Calculated properties

crystal & space group & case & functional & remark & result \\
\hline
tetragonal Ti$_3$WNi$_2$ & P4/mmm, No. 123 & at the lattice parameters of Ti$_3$WIr$_2$ & HSE06 hybrid DFT & - & average DOS within approximately ±0.2 eV of the Fermi level 0.801 states/eV per atom \\
YRuGa & P-62m & on the lattice of ScRuGa & DFT (PBEsol) & - & average DOS within approximately ±0.2 eV of the Fermi level 0.624 states/eV per atom \\
tetragonal Co$_2$HfSi$_2$ & I4/mmm, No. 139 & - & r²SCAN+rVV10 & - & volume per atom 13.0 A^3/atom \\
orthorhombic V$_2$W$_2$C$_3$ & Imm2, No. 44 & - & DFT (PBEsol) & - & calculated VBM–CBM gap 0.00 eV \\
orthorhombic ordered Mg$_{0.25}$Zn$_{0.75}$Te & Pmm2, No. 25 & - & r2SCAN meta-GGA & - & cell length a 4.376 Å; length of lattice vector b 8.782 Å; lattice parameter c 6.211 Å; ρ$_{calc}$ 5.085 g cm⁻³; nearest-neighbor distance averaged over all atoms 2.667 Å \\
monoclinic HgPb$_2$Cl$_4$ & C2/m, No. 12 & - & r2SCAN meta-GGA & - & volume per atom 36.4 A^3/atom \\
rhombohedral Ga$_7$N$_2$P$_2$As$_3$ & R3m, No. 160 & (0001) in-plane biaxial strain of -0.75% & HSE06 hybrid DFT & - & volume per atom 18.5 A^3/atom \\
rhombohedral In$_2$Ga$_2$N$_3$Sb & R3m, No. 160 & - & HSE12 & - & average DOS within approximately ±0.2 eV of the Fermi level 0.176 states/eV per atom \\
tetragonal zircon BiVO4 & I41/amd & +4.5% uniaxial strain along [001] & r²SCAN50 & - & calculated VBM–CBM gap 6.56 eV \\
GaAsS3Se & P1, no. 1 & - & DFT (PBEsol) & - & transverse wave speed c$_T$ in a polycrystalline solid 1.870 km/s; θ$_D$^el 213.9 K \\
tetragonal ScNb$_2$Ru$_3$ & P4/mmm, No. 123 & at the lattice parameters of YNb$_2$Ru$_3$ & DFT (PBEsol) & - & calculated VBM–CBM gap 0.00 eV \\
tetragonal ordered In$_{0.25}$Al$_{0.75}$Sb & I$\bar{4}$2m, No. 121 & - & DFT (PBEsol) & - & ΔE$_f$ -0.11 eV per atom \\
TiAu5 & Cmmm & at 20 GPa & DFT (PBEsol) & - & volume per atom 15.3 A^3/atom \\
tetragonal MnCoZn$_4$ & P4/mmm, No. 123 & uniaxial strain ∥ [100]: -1% & PET-OMat-S (machine-learned potential) & - & volume per atom 13.4 A^3/atom \\
rhombohedral BeCdZn$_2$Se$_4$ & R3m, No. 160 & - & WC & doubtful: it includes the strain energy of another functional's geometry & ΔE$_f$ -0.61 eV per atom \\
orthorhombic TiNb$_2$Mo$_3$ & Cmm2, No. 35 & (100) in-plane biaxial strain of +2.4% & vdW-DF2 & - & volume per atom 18.1 A^3/atom \\
trigonal GaBNP & P3m1, No. 156 & - & HSE06 hybrid DFT & - & average DOS within approximately ±0.2 eV of the Fermi level 0.063 states/eV per atom \\
AuTi2As3 & P-4m2 & - & DFT (PBEsol) & - & bulk modulus K 132 GPa \\
monoclinic ordered Cd$_{0.75}$Hg$_{0.25}$Se & Cm, No. 8 & - & Stillinger-Weber (force field) & - & volume per atom 27.8 A^3/atom \\
trigonal SnPt$_2$S$_4$Se$_2$ & P3m1, No. 156 & uniaxial strain ∥ [1$\bar{1}$00]: -3% & HSE06+D3(BJ) & without LO-TO splitting & ω$_{max}$(Γ) 364 1/cm \\
trigonal LuInW$_2$O$_8$ & P$\bar{3}$m1, No. 164 & - & DFT (PBEsol) & - & θ$_D$^el 194.7 K \\
CsK2Br3 & Immm & at 2 GPa & DFT (PBEsol) & without LO-TO splitting & ω$_{max}$(Γ) 144 1/cm \\
rhombohedral MgCd$_6$Se$_5$Te$_2$ & R3m, No. 160 & - & MACE-MPA-0 (machine-learned potential) & - & bulk modulus K 38 GPa \\
Cs2K2Mg4SbAs3 & I4mm & -0.75% biaxial strain in the (001) plane & DFT (PBEsol) & - & ΔE vs. the undeformed cell 0.548 meV atom⁻¹; average in-plane stress (σ$_{xx}$ + σ$_{yy}$)/2 (tensile > 0) -0.393 GPa \\
tetragonal ordered Cs$_{0.5}$Rb$_{0.5}$MgBi & P4mm, No. 99 & - & r2SCAN meta-GGA & - & volume per atom 37.6 A^3/atom \\
monoclinic WMo$_2$STe$_2$Se$_3$ & Cm, No. 8 & - & HSE06 hybrid DFT & - & calculated VBM–CBM gap 1.36 eV \\
KRbSrZn2Se4 & Cm & - & DD-RSH-CAM+SOC & - & calculated VBM–CBM gap 3.34 eV \\
hexagonal TaCuAl & P$\bar{6}$2m, No. 189 & - & WC & - & average DOS within approximately ±0.2 eV of the Fermi level 0.537 states/eV per atom \\
orthorhombic Ga$_2$Y$_2$BN$_5$ & Imm2, No. 44 & - & TPSS & - & calculated direct band gap 0.859 eV \\
tetragonal LaRh$_2$Si$_2$C & I4/mmm, No. 139 & - & r2SCAN meta-GGA & without LO-TO splitting & ω$_{max}$(Γ) 1042 1/cm \\
LuMgNO & P4/mmm & +3% biaxial strain in the (110) plane, other dimensions held & r2SCAN meta-GGA & - & ΔE vs. the undeformed cell 26.53 meV atom⁻¹; average in-plane stress (σ$_{xx}$ + σ$_{yy}$)/2 (tensile > 0) 10.97 GPa \\
Y2HfIn3 & P4/mmm & - & r2SCAN meta-GGA & - & ρ$_{calc}$ 7.964 g cm⁻³; nearest-neighbor distance averaged over all atoms 3.195 Å; cell length a 3.324 Å; lattice parameter c 13.23 Å; mean distance d$_{avg}$ of the 12 nearest atoms from the Y site 3.291 Å \\